Compound  System  Theory  Remark  Result
an O vacancy near the interface of amorphous Al2O3 on amorphous InGa3Zn2O8  4.2 Å into the amorphous Al2O3 from interface 1, at a site bonded to 4 Al  hybrid DFT (HSE06)  one site in one model; one charge is only metastable; this method missed its lab check; includes rebonding  ε_vert(0→+1) − E_VBM(a-InGa₃Zn₂O₈) 1.61 eV; Franck-Condon shift in the final state of the 0 → +1 charge transition 1.65 eV; ΔQ (+1/0) 5.5 amu^½ Å
interstitial H near the a-HfO₂/a-InGa₃Zn₂O₈ interface  amorphous InGa₃Zn₂O₈ layer, 4.9 Å away from interface 1, bonded to 1 oxygen when the charge is +1, and to 1 gallium and 1 zinc when it is -1  hybrid DFT (HSE06)  one site in one model; a metastable level; a charge may be bound only by the small cell; this method missed its lab check; includes rebonding  ε_vert(0→-1) − E_VBM(a-InGa₃Zn₂O₈) 3.27 eV; Franck-Condon shift in the final state of the 0 → -1 charge transition 1.77 eV; ε_vert(-1→0) − E_VBM(a-InGa₃Zn₂O₈) 0.41 eV; Franck-Condon shift in the final state of the -1 → 0 charge transition 1.09 eV; ΔQ (0/-1) 8.5 amu^½ Å